Simulation summary

We ran DFT-r2SCAN on Cu12Al3Ge (P4/mmm) and found that its DOS(E_F) is 0.28 per eV per atom.
When monoclinic La6SiSb2S3 (C2/m, no. 12) is calculated with r2SCAN+rVV10, the DOS(E_F) is 0.36 per eV per atom.
We ran DFT-r2SCAN on monoclinic V2CoAg2Se6 (C2/m, no. 12) and found that its DOS(E_F) is 0.040 per eV per atom.
We ran DFT-r2SCAN on orthorhombic Ga3Rh2Y (Cmcm, no. 63) and found that its DOS(E_F) is 0.36 per eV per atom.
We ran DFT-r2SCAN on rhombohedral Ag6SiF12 (R-3, no. 148) and found that its DOS(E_F) is 0.40 per eV per atom.
When rhombohedral Al3Ni4Ta (R-3m, no. 166) is calculated with DFT-r2SCAN, the DOS(E_F) is 0.51 per eV per atom.
We ran DFT-r2SCAN on dhcp Al and found that its DOS(E_F) is 0.35 per eV per atom.
We ran DFT-r2SCAN on rhombohedral GaBi6O12 (R-3, no. 148) and found that its DOS(E_F) is 0.56 per eV per atom.
When orthorhombic Pt2Rh3Nb3 (Pmmm, no. 47) is calculated with DFT-r2SCAN, the DOS(E_F) is 0.57 per eV per atom.
When monoclinic Pt2IrB2 (C2/m, no. 12) is calculated with DFT-r2SCAN, the DOS(E_F) is 0.28 per eV per atom.
When G-phase Al16Co7Ti6 is calculated with DFT-r2SCAN, the DOS(E_F) is 0.62 per eV per atom.
When Ba3YbNb2O9 (P-3m1) is calculated with DFT-r2SCAN, the DOS(E_F) is 0.41 per eV per atom.
We ran DFT-r2SCAN on Ge (I4/mmm) and found that its DOS(E_F) is 0.014 per eV per atom.
When monoclinic Al2Au3Mg2 (C2/m, no. 12) is calculated with DFT-r2SCAN, the DOS(E_F) is 0.32 per eV per atom.
We ran DFT-r2SCAN on Sc3CoGa3Sn2 (P-62m) and found that its DOS(E_F) is 0.37 per eV per atom.
When tetragonal Au2Pd9Fe (P4/mmm, no. 123) is calculated with DFT-r2SCAN, the DOS(E_F) is 0.89 per eV per atom.